rev-vdW-DF2 run on Hf(N(CH3)2)4 adsorbed on Hf/N-terminated HfN(100) (remark: this method missed its lab check; the program warned about an electronic state) finished: chemisorption or physisorption energy (negative if bound) = -3.17 eV, formation energy ΔEf with respect to solid hafnium and gaseous CH4, NH3 and H2 = 2.55 eV
CCSD(T)//ωB97X-D3(BJ) run on gaseous IrOF3, name: trifluorooxoiridium (remark: not checked against measurements; a ground state's spin is unsure) finished: electron affinity (adiabatic) = 4.01 eV, negative-ion vertical detachment energy = 4.54 eV